Compound, Symmetry, Method, Volume per atom [Å^3/atom]
CuAuSr2, R3m, DFT (r2SCAN), 33.5
AuGaTe2, P1, rVV10, 29.1